DFT results

silicon (Si), Si_i center, charge +1, spin 1/2, about C3v symmetry, nucleus: Si with 4 Si at 2.35 to 2.37 Å, 4.49 Å from the atom with the most spin, mean of 3 alike by PBEsol on HSE06 geometries (remark: this charge is never the stable one; the isotropic part lacks core polarization) → ²⁹Si isotropic hyperfine coupling constant -58.2 MHz, ²⁹Si dipolar hyperfine coupling T (A∥ = a_iso + 2T) -1.68 MHz
reaction Ru(chd)(CO)3* → Ru(CO)3* + chd* on Ru(0001), chd: 1,3-cyclohexadiene by harmonic transition-state theory on optB88-vdW//rev-vdW-DF2 (remark: the same calculation in rev-vdW-DF2 missed its lab check on barriers; only an estimate, as no saddle converged) → log10 of the rate constant of the forward reaction in s⁻¹ at 200 °C -1.4, log10 of the rate constant of the forward reaction in s⁻¹ at 300 °C 1.2, log10 of the rate constant of the forward reaction in s⁻¹ at 400 °C 3.1, log10 of the backward rate constant in site⁻¹ s⁻¹ at 300 °C and unit coverages -5.8, common logarithm of the reaction probability per molecule striking the surface from the gas at 300 °C 0.0
gaseous Ir(O)H2, name: dihydridooxoiridium by PBE0-D3(BJ)//ωB97X-D3(BJ) (remark: not checked against measurements) → IP_vert 9.68 eV, adiabatic IE 9.04 eV, vertical electron affinity 1.87 eV, EA (adiabatic) 2.06 eV, anion VDE 2.24 eV
the gas-phase ion-pair formation e⁻ + Si(O)MeF → SiMeF⁺ + O⁻ + e⁻ by r2SCAN-D4//ωB97X-D3(BJ) (remark: not checked against measurements) → 0 K thermochemical threshold energy 13.43 eV
bixbyite indium oxide, O_i–O_i complex, charge +1, spin 1/2, about C1 symmetry, nucleus: In with 6 O at 2.08 to 2.23 Å, 3.13 Å from the atom with the most spin by PBEsol on HSE06 geometries → NQCC of ¹¹⁵In 144 MHz, atomic spin population (Voronoi partitioning) 0.002 electrons
reaction Cu(hfac)2* + H* → Cu(hfac)* + Hhfac* on Al-terminated θ-CuAl2(001), Hhfac: hexafluoroacetylacetone (enol), hfac: hexafluoroacetylacetonate by harmonic transition-state theory on optB88-vdW//rev-vdW-DF2 (remark: the same calculation in rev-vdW-DF2 missed its lab check on barriers) → log10 of the forward rate constant in s⁻¹ at 200 °C, per site at unit coverages -1.6, log10 of the forward rate constant in s⁻¹ at 300 °C, per site at unit coverages 0.9, log10 of the forward rate constant in s⁻¹ at 400 °C, per site at unit coverages 2.6, log10 of the backward rate constant in site⁻¹ s⁻¹ at 300 °C and unit coverages -1.8
reaction 3/2 Al(C2H5)3(g) + 1/2 [RhCl(CO)2]2(g) → RhAl(s) + 1/2 Al(C2H5)Cl2(g) + 2 C2H4(g) + 2 C2H6(g) + 2 CO(g) by CCSD(T) with measured sublimation enthalpies and rev-vdW-DF2's formation energy of the solid → ΔrH(298 K) -2.23 eV
amorphous Ta2O5 surface bearing 4.7 OH groups per nm², (cyclopentadienyl)trimethoxohafnium adsorbed, 1.27 nm² supercell by transition-state theory on rev-vdW-DF2//r2SCAN+rVV10 (remark: not checked against measurements; includes a rearrangement of the surface; one patch of a glass that a learned potential made; the slab has a lower form) → kB T² d ln k_des/dT for molecular desorption at 250 °C 1.67 eV, log10[k_des,mol (s⁻¹)] at 150 °C 4.6, log10[k_des,mol (s⁻¹)] at 250 °C 8.4, log10[k_des,mol (s⁻¹)] at 350 °C 11.0, log10[k_des,mol (s⁻¹)] at 450 °C 12.8
Cl substituting for Ni at the Σ5 (310)[001] symmetric tilt grain boundary in fluorite NiSi2, one solute atom per 0.92 nm² by r2SCAN (remark: not checked against measurements; a lower, rearranged form isn't counted; the fracture surfaces are metastable; the cut leaves faces that lie above the crystal's plain ones) → change in Griffith work of interfacial separation per solute atom (Rice-Wang, negative if embrittling), solute kept at the site where cleavage finds it -1.97 eV, ΔW_sep per unit area, no solute redistribution after cleavage -0.34 J m⁻², FS segregation energy of the solute from a substitutional site in bulk NiSi2, solute remaining at the site exposed by cleavage (negative = bound) -5.18 eV
decomposition of adsorbed Al(N(CH3)2)3I to adsorbed Al(N(CH3)2)2I and adsorbed N(CH3)2 on Al3Ti(110) with Al termination by harmonic transition-state theory on RPBE//rev-vdW-DF2 → log10 of the rate constant of the forward reaction in s⁻¹ at 200 °C 9.1, log10 of the rate constant of the forward reaction in s⁻¹ at 300 °C 9.8, log10 of the rate constant of the forward reaction in s⁻¹ at 400 °C 10.3, log10 of the backward rate constant in site⁻¹ s⁻¹ at 300 °C and unit coverages -1.3
adsorbate-free MgO(100), etch step SF4(g) → F (on 1 Mg) + SF3 (on 2 Mg and 1 O) (SF4 breaking its S-F bond), 1.41 nm² surface cell by r2SCAN+rVV10 (remark: not checked against measurements; a barrierless path may exist; the path starts from an adduct; the saddle covers only a later part of the step; the saddle covers only part of the step) → backward activation energy Ea,b 0.09 eV
gas-phase reaction Ir(C5Me5)(C2H4)2 → Ir(C5Me5)(C2H4) + C2H4 by a collision-limit estimate on ωB97M-V//PBE0-D3(BJ) (remark: not checked against measurements) → upper-bound log10 k(p→∞) at 200 °C, with k in s⁻¹ -2.9, upper-bound log10 k(p→∞) at 300 °C, with k in s⁻¹ 0.9, upper-bound log10 k(p→∞) at 400 °C, with k in s⁻¹ 3.5